Calculated properties

Q: What does LAK on r2SCAN geometries give for a Zn atom (with a share of the trapped electrons; neighbours O at 1.99, 2.02 and 2.15 Å; nearest metal Ga at 2.44 Å; 2.67 Å from the defect) at an O vacancy holding one H (charge -1; as H on metal; the missing O was bonded to 2 In and 1 Zn; nearest metals In at 2.0 Å, In at 2.1 Å, Zn at 2.7 Å, Zn at 3.5 Å and In at 3.6 Å) in a-InGaZnO₄ at a low density of 5.53 g/cm³ (remark: such values missed their lab check; a learned potential made the glass; it may ionize in a larger cell; metals trap two of the electrons, and in HSE06 such forms are almost never as stable as charge +1)?
A: The ⁶⁷Zn NQCC (C_Q) is 38.6 MHz and the EFG tensor asymmetry is 0.14.